Computed values

HSE predicts that VBO₄ (I4̄, no. 82) has a computed electronic band gap of 4.59 eV.
r2SCAN+rVV10 predicts that Sn₃O₂ (P4/nmm, no. 129) has a volume per atom of 19.4 Å³/atom.
r2SCAN+rVV10 gives AlLa₂Se₅ (Pmc2₁, no. 26) a volume per atom of 26.0 Å³/atom.
r²SCAN predicts that Ta4NiH5 (F222) has a calculated density of 13.66 g/cm³, an energy relative to competing phases of 66 meV atom⁻¹, a cohesive energy Ec of 4.96 eV per atom and a DOS at EF of 0.36 per eV per atom.
r²SCAN predicts that Ni₃Ca₆LiO₁₂ (C2, no. 5) has a K0 of 122 GPa.
r2SCAN+U predicts that MoFe₂O₆ (Pbcn, no. 60) (remark: not an altermagnet, but too close in energy to one to be ranked) has a current spin polarization P (maximized over direction) of 0.00 %, a largest altermagnetic splitting between spin-up and spin-down bands of 0.00 eV and a mean altermagnetic spin-splitting energy ⟨ΔE⟩ of 0.000 eV.
r²SCAN gives ZnHgAg₂Cl₄ (I4̄2m, no. 121) a volume per atom of 26.9 Å³/atom.
r2SCAN+rVV10 gives HgBe4Se5 (P3) a computed minimum direct band gap of 1.04 eV.